* Ir (fcc) sigma-7 (321)[-111] symmetric tilt grain boundary with F solute, one solute atom per 0.83 nm²: DFT-PBEsol (remark: the same calculation in r2SCAN missed its lab check) segregation energy from a substitutional site in bulk Ir (negative if bound) (most stable site) -1.64 eV